Task: estimate the r2SCAN meta-GGA result for trigonal Bi1 Cs1 F6 Rb1 (P3̄1c, No. 163).
Answer: effective mass of conduction electrons within the a–b plane 31 mₑ and electron effective mass along the c axis 24 mₑ

Task: estimate the HSE06 hybrid DFT result for a Mg self-interstitial (Mgᵢ) in CaFe2O4-type MgAl₂O₄ (remark: further charges may be stable).
Answer: ε(+/2+) − E_v 5.34 eV, E_c − ε(+/2+) 1.79 eV, ε(0/+) − E_v 5.85 eV and E_c − ε(0/+) 1.28 eV

Q: What does r2SCAN meta-GGA give for monoclinic Au1 Na1 P1 (C2/m, No. 12)?
A: The V_zz at the Au nucleus is -52.7 ×10²¹ V/m² and the EFG asymmetry parameter η at the Au site is 0.77.

Q: What does r²SCAN + SOC give for Ni4Pd5Pt2 (C2/m)?
A: The magnetic anisotropy energy density is 1.73 MJ/m³, the E_MAE is 0.40 meV per magnetic atom, the μ₀H_a is 9.3 T, the hardness parameter κ is 3.15 and the upper limit of the energy product is 44 kJ/m³.

Q: What does r²SCAN+rVV10 give for rhombohedral In1 Sn1 Te1 (R3̄m, No. 166)?
A: The rms thermal displacement of In atoms parallel to c at 298 K is 0.149 angstrom, the rms thermal displacement of Sn atoms parallel to c at 298 K is 0.144 angstrom, the rms displacement of Sn perpendicular to c at 298 K is 0.147 angstrom and the rms thermal displacement of Te atoms parallel to c at 298 K is 0.147 angstrom.

Task: estimate the r2SCAN meta-GGA result for tetragonal Hg1 Li4 (I4/m, No. 87).
Answer: EFG asymmetry parameter η at the Li site 0.55, V_zz at the Hg nucleus 5.00 ×10²¹ V/m² and EFG asymmetry parameter η at the Hg site 0.00

Q: What does r²SCAN with HSE06 band edges give for a Fe atom occupying a Si lattice site (Fe(Si)) in coesite (SiO₂) (C2/c, No. 15) (site 8f at 0.22 0.41 0.46, in the growth that favours it most)?
A: The defect formation energy ΔH_D,q (q = +1, E_F = E_V) is 0.93 eV.

Q: What does r²SCAN + SOC give for tetragonal Al1 Co2 Ga1 (P4/mmm, No. 123)?
A: The orbital magnetic moment of cobalt with spins along c is 0.020 Bohr magnetons and the Co orbital magnetic moment (spin quantization axis along a) is 0.025 Bohr magnetons.

Q: What does r2SCAN meta-GGA give for orthorhombic Au1 Mg3 Sn1 (Pmma, No. 51)?
A: The V_zz at the Au nucleus is 4.01 ×10²¹ V/m², the EFG asymmetry parameter η at the Au site is 0.43, the magnitude of C_Q(Au) is 53.0 MHz and the highest nuclear quadrupole resonance frequency of gold is 27.3 MHz.

Q: What does r²SCAN + SOC give for orthorhombic Al1 Ni1 Pd1 Pt1 (Pmmm, No. 47)?
A: The m_orb(Pt) for M ∥ b is 0.042 Bohr magnetons and the m_orb(Al) for M ∥ b is 0.002 Bohr magnetons.

Q: What does r2SCAN meta-GGA give for monoclinic Cd5 Hg1 O6 (C2/m, No. 12)?
A: The root-mean-square displacement of Hg along one axis at 298 K is 0.084 angstrom, the root-mean-square displacement of Cd along one axis at 298 K is 0.081 angstrom and the root-mean-square displacement of O along one axis at 298 K is 0.097 angstrom.

Q: What does r²SCAN+rVV10 give for BiMnIn2S6 (P21/m)?
A: The root-mean-square displacement of Bi along one axis at 298 K is 0.118 angstrom, the root-mean-square displacement of Mn along one axis at 298 K is 0.135 angstrom, the root-mean-square displacement of In along one axis at 298 K is 0.109 angstrom and the root-mean-square displacement of S along one axis at 298 K is 0.113 angstrom.